Computed values

We ran r2SCAN on Mg2CrRh9 (P4/mmm, no. 123) and found that its net magnetic moment μ is 0.00 Bohr magnetons per atom. When Y2SnBi (Cmcm, no. 63) is calculated with r2SCAN+rVV10, the computed bandgap energy is 0.00 eV. We ran r2SCAN+rVV10 on NdTeCl (P4/nmm, no. 129) and found that its principal component of the electric field gradient at the tellurium site is -9.18 ×10²¹ V/m², its η_Q(Te) is 0.00, its principal component of the electric field gradient at the chlorine site is 5.14 ×10²¹ V/m², its η_Q(Cl) is 0.00, its size of the Cl NMR quadrupolar coupling C_Q is 10.1 MHz and its maximum chlorine nuclear quadrupole resonance (NQR) frequency is 5.07 MHz. When Ti2NbGe (P4/mmm, no. 123) is calculated with r2SCAN, the ⟨q_Bader⟩(Ti) is 0.96 e, the ⟨q_Bader⟩(Nb) is -0.51 e and the ⟨q_Bader⟩(Ge) is -1.40 e. When ScZr2Al6 (P6/mmm, no. 191) is calculated with r2SCAN, the Re ε_r at 633 nm wavelength is 3.8 and the absorptive part ε_2 of the complex permittivity for 633 nm light is 18. We ran r2SCAN on Hf2TiCo2Si3 (Cmcm, no. 63) and found that its DOS(E_F) (with SOC) is 0.57 per eV per atom and its E_coh (SOC) is 5.78 eV atom⁻¹. When KIn2UCl8 (P2/m, no. 10) is calculated with r2SCAN+rVV10, the U-projected spin moment magnitude from a calculation with spin-orbit coupling is 1.06 Bohr magnetons and the net spin moment with SOC is 0.93 μB per formula unit. We ran r2SCAN on Zn2SnS4 (P-42m) and found that its electron DOS mass m_de is 0.25 m₀, its N_c at 300 K is 3.2e+18 cm⁻³, its CB1–CB2 separation is 1.62 eV, its m_h is 0.96 m₀, its m_dh* is 1.2 m₀ and its effective density of states in the valence band at 300 K is 3.1e+19 cm⁻³. When Ag2RuO4 (C2/m, no. 12) is calculated with r2SCAN, the shear elastic modulus is 38.2 GPa, the Young's modulus is 103 GPa, the Poisson's ratio is 0.35, the volumetric mass density is 7.16 g cm⁻³, the bulk modulus of elasticity is 99.7 GPa and the universal anisotropy factor A_U is 1.9. When C13H13BrF3NO5 (P-1) is calculated with r2SCAN+rVV10, the computed minimum direct band gap is 3.87 eV. When Y3Ir2PdIn2Sn (Amm2, no. 38) is calculated with r2SCAN, the Fermi-level density of states is 0.70 per eV per atom. We ran r2SCAN+rVV10 on SrSn2GeBr8 (P2/m, no. 10) and found that its electron effective mass along [010] is 0.64 m₀, its electron effective mass along a direction 4° from the reciprocal axis c* is 0.71 m₀ and its electron effective mass m_e* at 4° from a is 1.4 m₀. When Mn5Ge3B (P63/mcm, no. 193) is calculated with r2SCAN, the Mn 3d PDOS at E_F (states/eV/Mn atom) is 0.46, the Ge 4s PDOS at E_F (states/eV/Ge atom) is 0.017, the Ge 4p PDOS at E_F (states/eV/Ge atom) is 0.11 and the B 2p PDOS at E_F (states/eV/B atom) is 0.18. When Zr4InGeN2 (P-6m2, no. 187) is calculated with r2SCAN, the ⟨q_Bader⟩(Zr) is 1.54 e, the ⟨q_Bader⟩(In) is -0.96 e, the ⟨q_Bader⟩(Ge) is -1.22 e and the ⟨q_Bader⟩(N) is -1.98 e. When Ge3Te2Se (C2/m, no. 12) is calculated with r2SCAN+rVV10, the volumetric mass density is 6.17 g cm⁻³. When La2Ru2In3 (P-1, no. 2) is calculated with r2SCAN, the shear elastic modulus is 34.3 GPa, the Young's modulus is 89.9 GPa, the Poisson's ratio is 0.31, the volumetric mass density is 8.34 g cm⁻³, the bulk modulus of elasticity is 75.1 GPa and the universal anisotropy factor A_U is 1.3. We ran r2SCAN on In2HfF11 (Ibam, no. 72) and found that its net magnetic moment μ is 0.07 Bohr magnetons per atom. We ran HSE06 on C7H7ClCuN (P21/c, no. 14) and found that its computed bandgap energy is 3.36 eV. We ran r2SCAN on ZrTiSi2 (Pmc21) and found that its formation energy is -0.84 eV atom⁻¹. When Ba2AgZn2 (Amm2, no. 38) is calculated with r2SCAN, the C44 is 15.4 GPa, the C55 is 13.6 GPa and the C66 is 18.5 GPa. We ran r2SCAN on Zr5Pd4Zn (P4/mmm) and found that its interband ε_2 at 0.5 eV is 103, its interband ε_2 at 0.75 eV is 49, its interband ε_2 at 1 eV is 32, its interband ε_2 at 1.25 eV is 24, its interband ε_2 at 1.5 eV is 20 and its interband ε_2 at 2 eV is 12. When ZrIrZn11 (C2/m, no. 12) is calculated with r2SCAN, the computed bandgap energy is 0.00 eV. When CsNpRuS3 (P21/m, no. 11) is calculated with r2SCAN+rVV10, the formation energy is -1.34 eV atom⁻¹. We ran r2SCAN+rVV10 on Rb3Sc2PuS6 (C2/m, no. 12) and found that its E above hull is 12 meV atom⁻¹, its E_coh per atom is 4.75 eV atom⁻¹, its volumetric mass density is 4.26 g cm⁻³ and its formation energy with SOC is -1.983 eV atom⁻¹. When LaNi6As4 (P-6m2, no. 187) is calculated with r2SCAN, the occupation n_5d per La atom is 2.5, the occupation n_4f per La atom is 0.2, the mean energy of the filled lanthanum 4f states measured from the Fermi level is -2.43 eV, the occupation n_3d per Ni atom is 8.9, the mean energy of the filled nickel 3d states measured from the Fermi level is -2.13 eV and the occupation n_4s per As atom is 1.6. We ran r2SCAN+rVV10 on C20H18Fe3N4O18 (P-1, no. 2) and found that its H–O nearest-neighbor distance is 0.98 Å, its N–H nearest-neighbor distance is 1.02 Å, its H–C nearest-neighbor distance is 1.08 Å, its C–O nearest-neighbor distance is 1.25 Å, its N–C nearest-neighbor distance is 1.33 Å and its first-neighbor distance r(C–C) is 1.38 Å. When K2Ni2NpS4 (C2/m) is calculated with r2SCAN, the net magnetic moment μ is 0.00 Bohr magnetons per atom. We ran r2SCAN shifted to the HSE06 gap on LaCuO3 (Pnma, no. 62) and found that its zero-frequency electronic refractive index is 3.27, its ε_∞ is 10.7, its index of refraction n for 589 nm light is 4.95, its long-wavelength birefringence is 0.133, its Δn(589 nm) is 0.398 and its threshold energy for direct absorption of 1 per micrometer is 2.25 eV. We ran r2SCAN on SrIrGa (P-6m2, no. 187) and found that its spectral extent of optical hyperbolicity is 0.00 eV and its average interband contribution to Im(ε) in the 800–2500 nm range is 21. We ran r2SCAN+rVV10 on C3H16N2O8P2 (C2/c, no. 15) and found that its energy separation between the two highest valence bands is 0.00 eV. When TiCu4Zn (F-43m, no. 216) is calculated with r2SCAN, the colour parameter L* is 82, the a* is 0.00, the colour coordinate b* is -7 and the metric chroma C*_ab is 7. We ran r2SCAN on Mg3Pt4Zn (I4/mmm, no. 139) and found that its C11 is 229 GPa, its C12 is 108 GPa, its C13 is 127 GPa, its C33 is 179 GPa, its C44 is 87.7 GPa and its C66 is 96.2 GPa.